{"formula": "loss of the CH3C(CH2)CHC(CH2)CH2 ligand from Ru(CH3C(CH2)CHC(CH2)CH2)* to the Ru(10-15) surface, leaving Ru*", "xc": "optB88-vdW//rev-vdW-DF2", "remark": "this method puts whole depositions too far uphill", "reaction energy relative to isolated adsorbed species, without coadsorbate interactions [eV]": -0.08}
{"formula": "reaction MoCp2Cl2* → Mo(cyclo[CCHCHCHCH])CpCl2* + H* on Mo(110)", "xc": "rev-vdW-DF2", "remark": "this method puts whole depositions too far uphill", "reaction energy relative to isolated adsorbed species, without coadsorbate interactions [eV]": -3.82}